Simulation summary

formula	space group	functional	result
TiNiAl2	Fm-3m	MACE-MPA-0 (machine-learned potential)	V/N 13.8 Å3/atom
fluorite-type NbH2	Fm-3m	DFT (PBEsol)	electronic DOS in a window of about ±0.2 eV centered on the Fermi energy 0.322 states/eV per atom; average vF 5.528 10⁵ m/s; isotropic shear modulus μ (Hill approximation) 83.70 GPa; Young's modulus (Voigt–Reuss–Hill average) 219.4 GPa; elastic tensor component C11 290.1 GPa; elastic tensor component C12 144.5 GPa